Calculated properties

Calculations on Zn2CaCl6 (P-31m) with r2SCAN meta-GGA yield a heat of formation of -1.8 eV/atom.
With r2SCAN meta-GGA, we obtain for WZrB3 (Cmcm) a heat of formation of -0.2 eV/atom.
Calculations on CoLaSr2O5 (Ccce) with r²SCAN+U yield a heat of formation of -2.8 eV/atom.
Calculations on TiInYO5 (C2/c) with r2SCAN meta-GGA yield a heat of formation of -3.0 eV/atom.
With r²SCAN+rVV10, we obtain for SnGe2O5 (P-3) a heat of formation of -1.8 eV/atom.
With r²SCAN+rVV10, we obtain for Sc2InTe5 (C2/m) (no spin) a heat of formation of -1.0 eV/atom.
With r2SCAN meta-GGA, we obtain for Ta4Si3 (Pnma) a heat of formation of -0.5 eV/atom.
With r2SCAN meta-GGA, we obtain for K3Ti4C8N16 (P-3m1) a heat of formation of -0.5 eV/atom.
With r²SCAN+U+rVV10, we obtain for VNb2O7 (Cc) a heat of formation of -2.8 eV/atom.
Calculations on In2S3 (Cc) (no spin) with r²SCAN+rVV10 yield a heat of formation of -0.7 eV/atom. Experiment gives In2S3 (I41/amd) a formation enthalpy of -0.7375 eV/atom (298 K).
With r²SCAN+rVV10, we obtain for KCuS (P63/mmc) a heat of formation of -0.8 eV/atom.
Calculations on RbNdTa2O6 (P21/c) with r2SCAN meta-GGA yield a heat of formation of -2.9 eV/atom.
With r²SCAN+rVV10, we obtain for Zr5Sc4S9 (P-6m2) a heat of formation of -2.0 eV/atom.
Calculations on alpha-As with r²SCAN+rVV10 yield a heat of formation of 0.0 eV/atom. Experimentally, As (yellow) has a formation enthalpy of 15 kJ/mol (298 K, relative to grey As).
Calculations on TaMnBaN3 (P2_1/c) with r2SCAN meta-GGA yield a heat of formation of -1.1 eV/atom.
Calculations on TaNb7Mn16Sn8 (F-43m) with r2SCAN meta-GGA yield a heat of formation of -0.1 eV/atom.
Calculations on SnCoMgCaS4 (P2_1/m) with r2SCAN meta-GGA yield a heat of formation of -1.2 eV/atom.
Calculations on MoGa2Si (I-4) with r2SCAN meta-GGA yield a heat of formation of -0.2 eV/atom.
Calculations on Ga9Mn12Nb4Zr2C9 (C2/m) with DFT (PBEsol) yield a heat of formation of -0.4 eV/atom.
Calculations on Li10MnO6 (Pnma) with r²SCAN+U yield a heat of formation of -2.0 eV/atom.
With r²SCAN+rVV10, we obtain for Ge3Si4P2S3 (C222) a heat of formation of -0.3 eV/atom.
Calculations on MgNH (P-3m1) (no spin) with r2SCAN meta-GGA yield a heat of formation of -0.7 eV/atom.
Calculations on CoYC (P4_2/mmc) with DFT (PBEsol) yield a heat of formation of -0.4 eV/atom.
With r²SCAN+U+rVV10, we obtain for NiSb3O6 (P2/c) a heat of formation of -1.4 eV/atom.